First-principles data

1. CoIrP (cobalt iridium phosphide) (space group #216): r²SCAN 450 nm reflectance 42 %, 550 nm reflectance 56 %, 633 nm reflectance 56 %, 650 nm reflectance 55 %
2. Y2Cu4ZnGe3 (yttrium copper zinc germanide) (space group #115): r²SCAN plasma frequency 4.94 eV, v_F,rms 7.19 ×10⁵ m/s, electrical resistivity times electron MFP 15.3 ×10⁻¹⁶ Ω m², minimum unscreened plasma frequency 4.40 eV, highest plasma frequency ω_p in any direction 5.19 eV, resistivity–mean free path product along the best axis 13.5 ×10⁻¹⁶ Ω m²
3. Gd2CF2 (space group P-3m1): r2SCAN shifted to the HSE06 gap long-wavelength index of refraction 2.57, optical dielectric constant 6.60, refractive index at 589 nm 3.26, long-wavelength refractive-index anisotropy 0.243, birefringence at a wavelength of 589 nm 0.653, direct absorption edge (α = 1 μm⁻¹) 1.90 eV
4. intermetallic NiPd2Zn (space group #139): r²SCAN ε′(633 nm) -5.3, ε″(633 nm) 29